Formula, Space group, System, Method, "E_rel (reference: R-3 ordering, 25% unlike pairs) [meV per atom]"
CdSnO₃ (cadmium metastannate), R32, R3 order with 75% unlike pairs, SevenNet-l3i5 (machine-learned potential), 45.51